- Bi10Te3 [R-3m]: r²SCAN+rVV10 K0 34 GPa
- ordered Li2Mg0.5Hg0.5 [P-3m1]: r2SCAN K0 27 GPa
- Mg7In4 [P-6m2]: r2SCAN K0 45 GPa
- Ni3In2Se2 shandite: PBEsol K0 88 GPa